Simulation summary

| compound | space group | functional | result |
|---|---|---|---|
| CuBi₂VO₆ (copper bismuth vanadium oxide) | C2/m | optB88-vdW | average DOS within approximately ±0.2 eV of the Fermi level 0.275 states/eV per atom |
| titanium aluminide (TiAl) | Fd3̄m | r²SCAN+SOC | average DOS within approximately ±0.2 eV of the Fermi level 0.897 states/eV per atom; largest on-site spin moment 1.097 μ_B; maximum absolute m_orb over all atomic sites 0.010 μ_B |